Simulation summary

Q: What does DFT-PBEsol give for a (0001)-oriented lonsdaleite-type Sn surface (11.3 Å layer with hydrogen surface passivation)?
A: The WF is 4.5 eV.

Task: estimate the DFT (r2SCAN) result for a (100) film of NiPt (about 9 Å thick ({111} on the underlying cubic axes), with Ru for the outermost Pt) (remark: doubtful).
Answer: WF 5.1 eV

Task: estimate the hybrid DFT (HSE06) result for a film, in (001) orientation, of Sb2SnZn (~14 Å thick, outermost Sb replaced by As).
Answer: WF 5.2 eV

Task: estimate the DFT (LDA) result for an atomically thin sheet of orthorhombic AgF2 (2 layers thick).
Answer: WF 7.2 eV

Q: What does DFT-PBE give for a (101)-oriented tetragonal CoSn2 surface (I4/mcm) (6.1 Å thick film)?
A: The WF is 4.3 eV.

Q: What does optB88-vdW give for a (11-20)-oriented trigonal CGe3 surface (P3m1) (3.6 Å thick film)?
A: The WF is 4.5 eV.

Task: estimate the DFT-PBEsol result for a film, in (111) orientation, of Ag3Mg (~9 Å thick, outermost Ag replaced by Cd).
Answer: WF 4.3 eV

Task: estimate the PBE+rVV10L result for a film, in (100) orientation, of CoFe (thickness ≈ 8 Å).
Answer: WF 4.2 eV